Q: What does RPBE//rev-vdW-DF2 give for NH2NH* → NHNH* + H* on Ru(0001) precovered with 9.8 F/nm² (1.02 nm² cell)?
A: The energy barrier for the surface reaction from the adsorbed initial state is 1.96 eV, the Ea of the reverse step, with the products adsorbed apart as the reference is 0.89 eV and the ETS(covered) − ETS(clean), both relative to the gas phase is 0.28 eV.

Q: What does RPBE//rev-vdW-DF2 give for breakdown of Mo(CO)6 already adsorbed on molybdenum (111) into Mo(CO)5* and CO*?
A: The energy barrier for the surface reaction from the adsorbed initial state is 0.00 eV and the ETS − E(gas-phase reactant) is -1.82 eV.